Crystal; Space group; System; Theory; Surface energy σ [J m⁻²]
KCoO₂; I4̄2d; (110) slab; DFT-r2SCAN; 0.59
Ni₂Pd₂PtAg; P4/mmm; (103) slab; DFT-r2SCAN; 1.45